Calculated properties

| Compound | Symmetry | System | Functional | Remark | Principal ³⁹K hyperfine value (smallest in size) [MHz] | Principal ³⁹K hyperfine value (middle in size) [MHz] | Principal ³⁹K hyperfine value (largest in size) [MHz] |
|---|---|---|---|---|---|---|---|
| α-quartz SiO2 | P3221 | C on Si's site next to interstitial K, charge 0, spin 1/2, about C1 symmetry, nucleus: K with 7 O at 2.35 to 2.80 Å and 1 C at 3.04 Å, part of the defect, 3.04 Å from the atom with the most spin | HSE06 | the isotropic part lacks core polarization | 3.15 | 3.19 | 3.88 |